Computed values

When CuAu(101) on Al2O3(100) (β-gallia structure) is calculated with r2SCAN+rVV10 with HSE06 band edges, the n-type Schottky barrier is 2.99 eV.

We ran r2SCAN+rVV10 with HSE06 band edges on In(001) on top of PtS(101) (remark: this method failed a lab check: a barrier's change between two metals on one substrate) and found that its n-type Schottky barrier is 0.707 eV and its p-type Schottky barrier is 0.859 eV.

When Zr(0001) on top of ε-GaSe(0001) is calculated with r2SCAN+rVV10 with HSE06 band edges (remark: this method failed a lab check: a barrier's change between two metals on one substrate), the n-type Schottky barrier is 1.32 eV and the p-type Schottky barrier is 0.457 eV.

When hexagonal Co(0001) on top of InSb(111)A is calculated with r2SCAN+rVV10 with HSE06 band edges (remark: this method failed a lab check: a barrier's change between two metals on one substrate), the n-type Schottky barrier is -0.0538 eV and the p-type Schottky barrier is 0.143 eV.

When a Sr contact on GaAs(100) is calculated with r2SCAN with HSE06 band edges (remark: this method failed a lab check: a barrier's change between two contacts on one III–V crystal; this method failed a lab check: a barrier's change between two nitrides or other such compounds on Si or Ge), the n-type Schottky barrier is 0.817 eV and the p-type Schottky barrier is 0.409 eV.

We ran r2SCAN+rVV10 with HSE06 band edges on PtTe(0001) on top of Na$_2$Se(111) (remark: this method failed a lab check: a barrier's change between two metals on one substrate) and found that its n-type Schottky barrier is 2.31 eV and its p-type Schottky barrier is 0.642 eV.

We ran r2SCAN+rVV10 with HSE06 band edges on a WSi$_2$(110) contact to 1L-GaSe (remark: this method failed a lab check: a barrier's change between two contacts, against spectra) and found that its n-type Schottky barrier is 0.680 eV and its p-type Schottky barrier is 2.31 eV.

We ran r2SCAN+rVV10 with HSE06 band edges on Fm-3m Th(100) on F-43m BAs(110) (remark: this method failed a lab check: a barrier's change between two metals on one substrate) and found that its n-type Schottky barrier is 1.34 eV and its p-type Schottky barrier is 0.418 eV.

We ran r2SCAN with HSE06 band edges on an ErSi contact on SiGe(110) (remark: 4f levels left out) and found that its n-type Schottky barrier is 0.703 eV and its p-type Schottky barrier is 0.332 eV.

We ran r2SCAN+rVV10 with HSE06 band edges on IrGe(011) on top of YCrO$_3$(001) (remark: this method failed a lab check: a barrier's change between two metals on one substrate) and found that its n-type Schottky barrier is 1.97 eV and its p-type Schottky barrier is 2.47 eV.

When an ErSb contact on In$_2$AsP(001) is calculated with r2SCAN with HSE06 band edges (remark: this method failed a lab check: a barrier's change between two contacts on one III–V crystal; this method failed a lab check: a barrier's change between two nitrides or other such compounds on Si or Ge; 4f levels left out), the n-type Schottky barrier is -0.560 eV and the p-type Schottky barrier is 1.31 eV.

As measured, Pt on HfO2 has a Schottky barrier for electrons of 3.3 eV (film, from band gap minus valence band offset, XPS) and a Schottky barrier for holes of 2.8 eV (film, valence band top relative to Pt Fermi level, XPS). When Fm-3m Pt(111) on Fm-3m HfO2(111) is calculated with r2SCAN+rVV10 with HSE06 band edges (remark: this method failed a lab check: a barrier's change between two metals on one substrate), the n-type Schottky barrier is 2.81 eV and the p-type Schottky barrier is 2.62 eV.

We ran r2SCAN+rVV10 with HSE06 band edges on ZrN(100) on top of rhombohedral Ga$_2$O$_3$(01$\bar{1}$2) (remark: this method failed a lab check: a barrier's change between two metals on one substrate) and found that its n-type Schottky barrier is 0.0863 eV and its p-type Schottky barrier is 4.55 eV.

When Ta(110) on top of IrF$_3$(01$\bar{1}$2), fit 4 is calculated with r2SCAN+rVV10 with HSE06 band edges (remark: this method failed a lab check: a barrier's change between two metals on one substrate), the n-type Schottky barrier is 2.25 eV and the p-type Schottky barrier is 0.980 eV.

We ran r2SCAN with HSE06 band edges on an Yb contact on GaP(110) (remark: this method failed a lab check: a barrier's change between two contacts on one III–V crystal; this method failed a lab check: a barrier's change between two nitrides or other such compounds on Si or Ge) and found that its n-type Schottky barrier is 1.07 eV and its p-type Schottky barrier is 1.17 eV.

When MnIr(110) on top of Nd$_2$O$_2$S(0001) is calculated with r2SCAN+rVV10 with HSE06 band edges (remark: this method failed a lab check: a barrier's change between two metals on one substrate; 4f levels left out), the n-type Schottky barrier is 1.51 eV and the p-type Schottky barrier is 2.39 eV.

As measured, Cu on CdTe has a Schottky barrier for electrons of 0.82 eV (300 K, n-type, highest reported value) and a Schottky barrier for holes of 0.95 eV. When Cu on CdTe(001) is calculated with r2SCAN with HSE06 band edges (remark: this method failed a lab check: a barrier's change between two contacts on one III–V crystal; this method failed a lab check: a barrier's change between two nitrides or other such compounds on Si or Ge), the n-type Schottky barrier is 0.274 eV and the p-type Schottky barrier is 0.969 eV.

We ran r2SCAN+rVV10 with HSE06 band edges on Pa-3 PdAs2(100) on Fm-3m CaSe(100) (remark: this method failed a lab check: a barrier's change between two metals on one substrate) and found that its n-type Schottky barrier is 2.30 eV and its p-type Schottky barrier is 0.547 eV.

When Ag(110) on top of KDyS$_2$(10$\bar{1}$4) is calculated with r2SCAN+rVV10 with HSE06 band edges (remark: this method failed a lab check: a barrier's change between two metals on one substrate; 4f levels left out), the n-type Schottky barrier is 0.752 eV and the p-type Schottky barrier is 2.41 eV.

We ran r2SCAN+rVV10 with HSE06 band edges on P63/mmc Er(0001) on I-42d CuInTe2(103) (remark: this method failed a lab check: a barrier's change between two metals on one substrate; 4f levels left out) and found that its n-type Schottky barrier is 0.250 eV and its p-type Schottky barrier is 0.582 eV.

We ran r2SCAN+rVV10 with HSE06 band edges on Fd-3m YRh2(100) on P63mc GaN(11-20) (remark: this method failed a lab check: a barrier's change between two metals on one substrate) and found that its n-type Schottky barrier is 1.31 eV and its p-type Schottky barrier is 1.89 eV.

Experimentally, Pt on SrTiO3 has a Schottky barrier for electrons of 0.1 eV (n-type, in hydrogen atmosphere). When Pt(100) on top of SrTiO$_3$(100), fit 4 is calculated with r2SCAN+rVV10 with HSE06 band edges (remark: this method failed a lab check: a barrier's change between two metals on one substrate), the n-type Schottky barrier is 0.883 eV and the p-type Schottky barrier is 2.45 eV.

We ran r2SCAN+rVV10 with HSE06 band edges on monolayer TiS3 on Au(100) (remark: this method failed a lab check: a barrier's change between two contacts, against spectra) and found that its n-type Schottky barrier is 0.258 eV and its p-type Schottky barrier is 0.857 eV.

When TaB$_2$(10$\bar{1}$1) on top of Cu$_2$O(110) is calculated with r2SCAN+rVV10 with HSE06 band edges (remark: this method failed a lab check: a barrier's change between two metals on one substrate), the n-type Schottky barrier is 1.06 eV and the p-type Schottky barrier is 0.890 eV.